Simulation summary

## Ni12AlSi3 in P4/mmm, no. 123
r²SCAN results
stiffness coefficient c11: 342 GPa
stiffness coefficient c12: 173 GPa
stiffness coefficient c13: 174 GPa
stiffness coefficient c33: 343 GPa
stiffness coefficient c44: 147 GPa
stiffness coefficient c66: 146 GPa